With optB88-vdW//rev-vdW-DF2, we obtain for CH3NH2(ads) on W(110) (remark: the same calculation in rev-vdW-DF2 missed its lab check) an energy of adsorption (negative = exothermic) of -1.40 eV and a ΔEf (vs. CH4(g), NH3(g), H2(g)) of -0.37 eV.
With RPBE//rev-vdW-DF2, we obtain for the reaction HCO* → CO* + H* on Co/Si-terminated CoSi2(110) (remark: the saddle is mainly another motion than the bond's breaking) an activation energy (Ea) relative to the adsorbed reactant state of 0.61 eV.
Calculations on a Ga atom (with a share of the trapped electrons; neighbours O at 1.87, 1.91 and 1.92 Å; nearest metal In at 2.66 Å; 1.61 Å from the defect) at an O vacancy (charge 0; the missing O was bonded to 3 In and 1 Ga; nearest metals Ga at 1.6 Å, In at 1.8 Å, In at 2.4 Å, In at 2.7 Å and In at 3.4 Å) in non-crystalline In–Ga–Zn oxide with [In]:[Ga]:[Zn] = 3:1:1 with r2SCAN (remark: not checked against measurements; a learned potential made the glass; with the core hole its sign may differ) yield an initial-state chemical shift of the Ga 1s binding energy from its mean in the defect-free film of 0.32 eV and a change in the atom's initial-state Ga 1s binding energy on introducing the defect of 0.25 eV.
With r2SCAN ΔSCF, we obtain for a Ga atom (neighbours O at 1.88, 1.92, 1.93, 1.95 and 1.97 Å; nearest metal Ga at 2.93 Å; 2.12 Å from the defect) at an O vacancy (charge +2; the missing O was bonded to 3 Ga; nearest metals Ga at 1.8 Å, Ga at 2.1 Å, Ga at 2.3 Å, In at 2.8 Å and Ga at 3.3 Å) in non-crystalline In–Ga–Zn oxide with [In]:[Ga]:[Zn] = 1:4:1 (remark: not checked against measurements; a learned potential made the glass; includes a lasting rearrangement of the glass; without the cell's charged background, about 0.2 eV higher per unit of positive charge) a ΔBE(Ga 2p) relative to the Ga mean in the defect-free film of 0.10 eV.
Calculations on one extra H2O molecule (intact or dissociated into two OH groups) in a-InGaZnO4 (cooling rate 270 K/ps) (at a site beside a void where it rests at charge 0 as two hydroxyls, with O bonded to Ga at 1.88 Å, In at 2.14 Å, and O bonded to Ga at 1.90 Å, In at 2.24 Å) with r2SCAN (remark: a learned potential made the glass; not checked against measurements, and a related check on crystals missed; one site in one model; includes a lasting rearrangement of the glass) yield an energy difference ΔE (two hydroxyls minus intact molecule) of -0.41 eV.
Calculations on an N atom (bonded to 2 C, and to 2 Mo of the surface) of intact adsorbed imidazole on clean Mo(110) (adsorbed at a surface density of 0.89 × 10¹⁴ per cm²) with r2SCAN ΔSCF on r2SCAN+rVV10 geometries (remark: its lab check passed, but had no case like this) yield a N 1s core-level binding energy (CLBE, Fermi-level reference, aligned to one measured peak) of 398.41 eV.
Calculations on the reaction CH* → C* + H* on Si-terminated NiSi2(111) with harmonic transition-state theory on rev-vdW-DF2 (remark: this method missed its lab check on barriers) yield a log10 of the forward rate constant in s⁻¹ at 200 °C of -3.6, a log10 of the forward rate constant in s⁻¹ at 300 °C of -0.7, a log10 of the forward rate constant in s⁻¹ at 400 °C of 1.5 and a log10 of the reverse rate coefficient in s⁻¹ per surface site at 300 °C, for unit coverages of the reacting species of 7.5.
With ωB97M-V/C-PCM//B3LYP-D4, we obtain for the reaction in water of the OH⁻ anion with the silicon nitride model compound Si(OH)3-NH2 to break the Si–N bond (3 additional explicit H₂O, etchant at 1 mol L⁻¹, associative reaction path) (remark: this method missed its lab check; ωB97M-V's Si-N barriers are far below those from measured etch rates) a ΔG‡ at 25 °C (maximum rise in G from the reactants or any prior minimum) of 50.0 kJ mol⁻¹ and a log10(k_Eyring/s⁻¹) per bond at 25 °C with 1 mol/L etchant of 4.0.
Calculations on Pd replacing Si (PdSi) in low quartz (SiO2) (μ_tot(q = 0) = 2 μB, μ_tot(q = -1) = 1 μB, q = -1 in a metastable atomic configuration) with HSE06 (remark: the spin is unsure; a lower state was found; such barriers missed their lab check, and real ones can be far lower) yield a Marcus barrier for hole capture in charge state -1 of 0.72 eV.
Calculations on CF3C(O)CC(O)CFO(ads) on Cu(111) with r2SCAN+rVV10//rev-vdW-DF2 (remark: the same calculation in rev-vdW-DF2 missed its lab check) yield a reaction energy of formation from gaseous H2O, CH4, HF and H2 of 10.46 eV.
Calculations on a Si-site vacancy (VSi) in 4H-SiC [P63mc, #186] (4H polytype, charge -2, spin 1, on the quasi-cubic site of Si, about Cs symmetry, nucleus: Si with 4 C at 1.83 to 1.90 Å, 1.83 Å from the atom with the most spin) with HSE06 (remark: not fully relaxed) yield a N↑ − N↓ in the atom's Voronoi cell of 0.009 electrons, a spin-up minus spin-down s occupation in the atom's PAW sphere of -0.003 electrons, a site-projected net spin of p character (PAW sphere) of -0.007 electrons and a d-projected spin magnetization within the atom's PAW sphere of 0.011 electrons.
Calculations on a vacuum-separated HfO2 (110) slab containing 6 cation planes and constructed from the tetragonal structure (space group P42/nmc) (hkl in the 3.6 × 3.6 × 5.2 Å cell setting, NH-for-O substitution at 2 per 26 Å² on each face) with r2SCAN+rVV10 (remark: not checked against measurements; it may have no barrier to the lower form; only metastable) yield a surface excess stress parallel to the cell edge of length 5.04 Å (positive values indicate tension) of 2.42 N/m, a surface stress perpendicular to the 5.04 Å cell edge (tensile positive) of 4.86 N/m and an absolute value of the shear surface stress τxy with x parallel to the 5.04 Å lattice vector of 0.04 N/m.
With binary-encounter-Bethe (BEB) theory on Hartree-Fock orbitals with an ωB97M-V threshold, we obtain for gaseous CoCl2(OH) (name: dichloro(hydroxo)cobalt) (remark: not checked against measurements; Hartree-Fock's electronic state may differ from DFT's) a total ionisation cross section σ_ion for 12 eV electrons of 0.0494 Å², a total ionisation cross section σ_ion for 15 eV electrons of 0.810 Å², a total ionisation cross section σ_ion for 20 eV electrons of 3.13 Å², a total ionisation cross section σ_ion for 30 eV electrons of 6.33 Å², a total ionisation cross section σ_ion for 50 eV electrons of 9.22 Å² and a total ionisation cross section σ_ion for 70 eV electrons of 9.98 Å².
With CCSD(T)//ωB97X-D3(BJ), we obtain for the removal of one oxygen atom from an isolated GeOCl molecule to leave GeCl (remark: not checked against measurements) a dissociation energy at 0 K of 4.07 eV.
With PBEsol ΔSCF on r2SCAN+rVV10 geometries, we obtain for an N atom (bonded to 2 C and Si, and to Ru of the surface; one of 2 alike) of intact adsorbed SiH2(NMe2)2 on pristine RuAl (110) facet (adsorbed at a surface density of 1.00 × 10¹⁴ per cm²) (remark: not checked against measurements; at best metastable, as a reacted form is lower) a core-level N 1s binding-energy shift (relative to N bonded to 2 C and Si in gaseous SiH2(NMe2)2, after adding the adsorbate-free surface's work function) of -0.90 eV.
With HSE06 on r2SCAN geometries, we obtain for a Ga atom (bonded to 4 O; 3.58 Å from the defect) at an O vacancy (charge +2; the missing O was bonded to 2 In and 2 Ga; nearest metals In at 2.1 Å, Ga at 2.4 Å, Ga at 2.5 Å, In at 2.5 Å and Ga at 3.6 Å) in amorphous indium-gallium oxide (1:2 In:Ga) (remark: such values missed their lab check; a learned potential made the glass) a ⁷¹Ga C_Q of 15.9 MHz.